DFT results

Q: What does r²SCAN ΔSCF give for Si on P's site in zinc-blende InP (F-43m) (charge -1, atom: P with 4 In at 2.54 to 2.58 Å, 4.2 Å from the defect) (remark: such values missed their lab check, which had only other elements; one k-point can split like atoms by about 0.3 eV)?
A: The P 2p core-level shift relative to the perfect crystal is -0.29 eV, the P 2p initial-state CLS vs. defect-free bulk is -0.29 eV and the final-state contribution to the P 2p core-level shift relative to the perfect crystal is 0.00 eV.

Q: What does PBEsol ΔSCF on r²SCAN geometries give for phosphorus at the carbon position next to a carbon monovacancy in 4H-SiC (No. 186) (4H polytype, charge -1, on the C site with 4 Si at 1.88 to 1.90 Å, atom: P with 4 Si at 2.15 to 2.28 Å, part of the defect) (remark: such values missed their lab check, which had only other elements)?
A: The P 2p core-level shift with respect to P_Si in the +1 charge state is -3.99 eV.